Calculated properties

[r2SCAN] MgZnO2 (Pmc2₁) containing 6.6×10²⁰ cm⁻³ Cl dopants on O sites (Cl occupancy of 1.56% of the O sites), ordered alloy, periodic array of neutral dopants, site beside 2 Mg and 2 Zn, at the undoped r2SCAN lattice, site symmetry m (remark: not checked against measurements; another form is close in energy, and other methods may prefer it): relative change in the a lattice constant if the cell were allowed to relax = 0.402 %, linear strain along b after variable-cell relaxation = 0.471 %, eigenstrain along the c axis = 0.289 %, linear lattice dilation per unit dopant density = 5.85 Å3, calculated ΔEg from dopant-induced strain only = -0.036 eV